First-principles data

According to GGA-PBEsol, a LaPt4Zn2Al(10-10) slab [R-3m] (6.2 Å thick layer) has a D(E) averaged from about 0.2 eV below to about 0.2 eV above EF of 0.408 states/eV per atom.
At the r²SCAN level, Au3Cu2 [Fmmm] shows a bulk elastic modulus of 154 GPa.
At the HSE level, the neutral Pd self-interstitial (Pd_i) in Pd5HgSe [P4/mmm] (28-atom cell, μi = μi(pure element)) (remark: doubtful: it includes the strain energy of another functional's geometry) shows a formation energy of 1.38 eV.
According to AM05, substitutional Te on the Sb site (Te_Sb) in Rb2SnSb2 [C2/c] (substituted fraction x = 1/12) (remark: doubtful: the moment doesn't fit the electron count, so bands are partly filled on this k-mesh) has a total spin magnetic moment of the cell of 0.823 μ_B and a max. atomic spin moment ms of 0.080 μ_B.
According to HSE, a HfPd2Cu(110) slab [P4/mmm] (4.7 Å thick layer) has a computed electronic band gap of 0.00 eV.
At the HISS level, a slab cut parallel to the (100) plane of RuIr2Co (thickness ≈ 8 Å, indexed as {110} in the underlying tetragonal cell, Ni substituted for the outermost Ru) shows a magnetic moment of 1.19 μB per atom.
At the HISS level, a neutral Mo-on-Ta antisite (site 3 of 4) in Ta5MoN6 [P-6] (36-atom cell) shows a D(E) averaged from about 0.4 eV below to about 0.4 eV above EF of 0.232 states/eV per atom.
According to PET-OMAD-S (machine-learned potential), PdAuIn2 [P4/mmm] has a lowest Γ-point phonon frequency excluding acoustic modes (imaginary reported as negative) of 52.79 1/cm.
At the v2-sregTM level, a CaMnFeSi2(100) slab [I-4m2] (7.7 Å thick layer) (remark: doubtful) shows a spin polarization ratio near the Fermi energy of 21.62 %.
According to GGA-PBEsol, Nb2Ni3Al [P63/mmc] has a D(E) averaged from about 0.4 eV below to about 0.4 eV above EF of 1.268 states/eV per atom, a G_VRH of 99.68 GPa, a Hill-averaged Young's modulus of 257.5 GPa, an elastic stiffness constant C11 of 357.2 GPa, an elastic stiffness constant C12 of 131.6 GPa and an elastic stiffness constant C13 of 125.5 GPa.
According to N12, a PtAg(10-10) slab [P-3m1] (9.6 Å thick layer) (remark: doubtful: it includes the strain energy of another functional's geometry) has an E_surf of 1.22 J m⁻².
According to HSE, the (010) surface of Sr2MgSb2 [Cmc21] (8.8 Å film) has a computed Eg^dir of 1.371 eV.
According to HSEsol, In substituting for Pd (site 2 of 3) in La2Pd4Al3Si [P-4m2] (1 in 16) has a D(E) averaged from about 0.4 eV below to about 0.4 eV above EF of 0.485 states/eV per atom.
At the GGA-PBEsol level, Mo3MnAl2C2 [P3m1] shows a bulk elastic modulus of 201 GPa.
At the HSE level, Cu4CrFeSi2Se8 [Amm2] shows a max. atomic spin moment ms of 3.688 μ_B.
According to PET-OMat-S (machine-learned potential), SrInP [P4/nmm] has a volume of 29.6 Å³ per atom.